First-principles data

Within PET-OMat-S+D3(BJ) (machine-learned potential), a sheet of Hf2S3Se (+1.5% uniaxial strain in its plane, at right angles to a shortest lattice vector) is found to have a lowest Γ-point phonon frequency excluding acoustic modes (imaginary reported as negative) of 48.24 cm⁻¹.
Within DFT (PBE), wurtzite indium(III) nitride in No. 186 is found to have a lowest Γ-point phonon frequency excluding acoustic modes (imaginary reported as negative) of 84.14 cm⁻¹.